DFT results

According to rev-vdW-DF2, Rh(Me-amd)(CO)2 adsorbed on Rh(111) precovered with 23.5 B per nm² (1.57 nm² cell, Me-amd: N,N'-dimethylacetamidinate) (remark: the surface itself rearranges; an adsorbed state may be short-lived; the layer has a lower arrangement that the search missed; the search may have missed a lower arrangement of the layer) has a longest Rh-N bond length within the adsorbate of 2.35 Å.